stannite-type CZGSe by r2SCAN → magnetization M 0.0 μ_B/atom
trigonal BaGeTeO6 [#149] by r2SCAN → magnetization M 0.0 μ_B/atom
triclinic Ce11O20 [#2] by r2SCAN (remark: the magnetic order is undecided) → magnetization M 0.1 μ_B/atom
rhombohedral strontium thioaluminate [#166] by r2SCAN+rVV10 → magnetization M 0.0 μ_B/atom
Ag3SbO4 [C2221] by r2SCAN → magnetization M 0.0 μ_B/atom
monoclinic Sn3Mn2O8 [#12] by r2SCAN+U → magnetization M 0.0 μ_B/atom
stannite-type copper zinc tin sulfide by r2SCAN → magnetization M 0.0 μ_B/atom
trigonal bismuth monotelluride [#164] by rev-vdW-DF2 → magnetization M 0.0 μ_B/atom
GeS2 [I-42d] by rev-vdW-DF2 → magnetization M 0.0 μ_B/atom
CaNi2Ge2 [I4/mmm] by PBEsol → magnetization M 0.0 μ_B/atom
CaHgSn [P63mc] by r2SCAN+rVV10 → magnetization M 0.0 μ_B/atom
orthorhombic Zr2HfN4 [#62] by r2SCAN → magnetization M 0.0 μ_B/atom
orthorhombic Zn2CdS3 [#36] by HSE06 → magnetization M 0.0 μ_B/atom
Ti3P-type Nb3Si by r2SCAN → magnetization M 0.0 μ_B/atom
tetradymite-type Hf2PTe2 [R-3m] by r2SCAN+rVV10 → magnetization M 0.0 μ_B/atom
tetragonal Al5CuS8 [#111] by r2SCAN → magnetization M 0.0 μ_B/atom